DFT results

MoRu2, (0001) film, around 13 angstroms thick, outermost ruthenium swapped out for cobalt | hybrid DFT (HSE06) | DOS within ~0.2 eV of E_F: 0.474 states/eV per atom | spin polarization P close to the Fermi level: -2.46 % | largest local spin magnetic moment μ_spin: 1.950 μ_B
Ta4Nb5Rh [No. 123] | DFT (PBEsol) | DOS within ~0.2 eV of E_F: 1.051 states/eV per atom | Voigt–Reuss–Hill shear modulus: 49.95 GPa | E_VRH: 138.5 GPa | second-order elastic constant C11: 270.7 GPa | second-order elastic constant C12: 177.0 GPa | second-order elastic constant C13: 162.6 GPa
SrGeV2O8 [P-3], neutral O vacancy (1-fold site), 36-atom cell | DFT (PBEsol) | net spin magnetic moment per cell: 2 μ_B | largest local spin magnetic moment μ_spin: 0.960 μ_B
Cd2SeTe [No. 25], S substituting for Se (site 2 of 3), 1-in-6 replacement | hybrid DFT (HSE06) | computed widest band gap in the vicinity of the Fermi level: 1.319 eV | computed energy gap between occupied and unoccupied states: 1.319 eV
Ge5C [No. 164], neutral native C interstitial, calculated in a cell of 36 atoms | r2SCAN+rVV10 (remark: doubtful: the moment doesn't fit the electron count, so bands are partly filled on this k-mesh) | computed energy gap between occupied and unoccupied states: 0.000 eV
V2RhPt [No. 65], neutral vanadium-on-Pt antisite defect, calculated in a cell of 32 atoms | optPBE-vdW | DOS within ~0.4 eV of E_F: 1.027 states/eV per atom
LaRh2Cu4 [No. 139], neutral vacancy on the La sublattice, calculated in a cell of 28 atoms | hybrid DFT (HSE06) (remark: doubtful: the cells may be in different spin or electronic states, so their differences needn't come from the stated change) | DOS within ~0.4 eV of E_F: 0.556 states/eV per atom
CoCrAs2 [Pmn21] | HISS | DOS within ~0.2 eV of E_F: 0.294 states/eV per atom | spin polarization P close to the Fermi level: 25.96 % | largest local spin magnetic moment μ_spin: 2.960 μ_B